## PbEu(OH)2Br2 (space group Cm)
r²SCAN shifted to the HSE06 gap results
long-wavelength refractive index: 2.04
high-frequency dielectric constant ε∞: 4.17
index of refraction n for 589 nm light: 1.89
birefringence in the long-wavelength limit: 0.143
double refraction for 589 nm light: 0.190
E_onset (direct absorption, α = 1/μm): 1.79 eV